[DFT (r2SCAN)] cubic InAl3As4 (P-43m), H_As, chemically ordered alloy: net atomic charge of H from Bader analysis, defect charge state +2 = -0.70 e, net atomic charge of H from Bader analysis, defect charge state 0 = -0.83 e, net atomic charge of H from Bader analysis, defect charge state -1 = -0.77 e, net atomic charge of H from Bader analysis, defect charge state -2 = -0.76 e
[r2SCAN+rVV10] rhombohedral Bi2Se3 (R-3m), interstitial H: net atomic charge of H from Bader analysis, defect charge state +1 = 0.08 e